DFT (r2SCAN) run on LiInO₂ (lithium indium oxide) (Pna2₁) finished: net magnetic moment = 0.00 μB/atom
Boltzmann equation in PET-MAD, on a structure that the potential relaxed and DFT didn't run on AgAuCuNbTe₄ (P3m1), temperature: 300 finished: share of the lattice thermal conductivity that is tunnelling between modes at 300 K by the Boltzmann equation in a learned potential = 4.27 %, share of the heat-carrying phonons' scattering that is by four-phonon collisions at 300 K by the Boltzmann equation in a learned potential = 16.0 %, free path beyond which half of the heat is carried at 300 K by the Boltzmann equation in a learned potential = 128.0 nm, lattice thermal conductivity along a at 300 K by the Boltzmann equation in a learned potential = 1.63 W/(m K), lattice thermal conductivity along b at 300 K by the Boltzmann equation in a learned potential = 1.63 W/(m K), lattice thermal conductivity along c at 300 K by the Boltzmann equation in a learned potential = 1.57 W/(m K)
isotropic Eliashberg theory in PBEsol run on BiInSn (R3m) finished: superconducting temperature by isotropic Eliashberg theory = 5.5 K
r2SCAN+U run on Cs₂NpO₄ (cesium neptunate) (I4/mmm) finished: shear modulus = 24 GPa, Young's modulus = 61 GPa
hybrid DFT (HSE06) run on Be₂CdTe₃ (Cc) finished: calculated band gap = 2.69 eV
r2SCAN+rVV10 run on WSe₂ (tungsten diselenide) (P6₃mc) finished: calculated least direct gap = 1.64 eV; vs observed: WSe2 (2H, P63/mmc): smallest direct gap = 1.71 eV (77 K, A exciton transition energy, exciton binding not added)
isotropic Eliashberg theory in r2SCAN run on Ba₂CuNi₂ (R3̄m), spin-orbit: if heavy finished: superconducting temperature by isotropic Eliashberg theory in r2SCAN, with any correction for spin-orbit coupling = 0.0 K
r2SCAN+U+rVV10 run on Ba₂Ni₃O₉Sr (101̄1) (R3̄c), non-spin-polarized (remark: may be polar) finished: surface energy = 1.50 J/m2